According to DFT-HSE06, a sheet of tin diselenide (SnSe<sub>2</sub>) (-1.5% biaxial strain in its plane) has an ionization energy of 6.33 eV.